Crystal & Space group & Case & Theory & Remark & Result \\
\hline
wurtzite GaN & - & defect pair of interstitial Ga and B substituting for Ga (Ga_i–B_Ga), charge +1, Cs symmetry, local vibrational mode: the highest of 2, mainly a stretch of N-B & r2SCAN meta-GGA & - & change in harmonic wavenumber when the defect's boron-11 atom is replaced by boron-10 55.1 cm^-1; ν_harm(¹⁵N) − ν_harm(¹⁴N) for substitution of one N at a distance of 1.27 Å from the defect B -22.6 cm^-1 \\
ZB InP & - & defect pair of O substituting for P and C substituting for P (O_P–C_P), charge 0, Cs symmetry, local vibrational mode: the highest of 6, mainly a stretch of In-C & r2SCAN meta-GGA & the structure may be metastable in r2SCAN & ¹²C→¹³C isotope shift of the harmonic frequency for the defect's C atom -21.2 cm^-1 \\
wurtzite ZnO & P63mc & Na on Zn's site next to Si on Zn's site, charge +1, C1 symmetry, local vibrational mode: the highest of 4, mainly a stretch of O-Si & r2SCAN meta-GGA & its lab check passed, but had no case like this & harmonic vibrational frequency shift on substituting ³⁰Si for the defect's ²⁸Si -12.5 cm^-1; Δω_harm (¹⁶O → ¹⁸O at an O site 1.63 Å from the defect Si) -25.5 cm^-1 \\
HfZrO4 (hafnium zirconium oxide) & Pc & defect pair of C substituting for O and Al substituting for Zr (C_O–Al_Zr), polar orthorhombic phase, Hf and Zr in alternate (001) planes, charge +3, at a 3-fold site of O, C1 symmetry, local vibrational mode: the 2nd highest of 3, an asymmetric O-C-O stretch & r2SCAN meta-GGA & its lab check passed, but had no case like this & ¹²C→¹³C isotope shift of the harmonic frequency for the defect's C atom -32.8 cm^-1; Δω_harm (¹⁶O → ¹⁸O at an O site 1.31 Å from the defect C) -17.0 cm^-1 \\
4H-SiC & - & defect pair of vanadium substituting for Si and a C-on-Si antisite, 4H polytype, charge -1, C1 symmetry, local vibrational mode: the 2nd highest of 5 found about its light atoms, mostly of atoms other than the defect's C, in a phonon gap & r2SCAN meta-GGA & its lab check passed, but had no case like this; the defect has a further local mode, which wasn't calculated & ¹²C→¹³C isotope shift of the harmonic frequency for the defect's C atom -1.2 cm^-1 \\
cubic GaAs & - & defect pair of a Ga monovacancy and Si substituting for Ga (V_Ga–Si_Ga), charge -2, Cs symmetry, local vibrational mode: the highest of 3 & r2SCAN meta-GGA & - & harmonic vibrational frequency shift on substituting ³⁰Si for the defect's ²⁸Si -10.7 cm^-1 \\
2H-MoS2 & - & defect pair of Ta substituting for Mo and N substituting for S (Ta_Mo–N_S), 2H polytype, at the measured lattice, charge -1, Cs symmetry, local vibrational mode: the highest of 3, mainly a stretch of Ta-N & r2SCAN meta-GGA & - & Δω_harm (¹⁴N → ¹⁵N at the defect N) -18.6 cm^-1 \\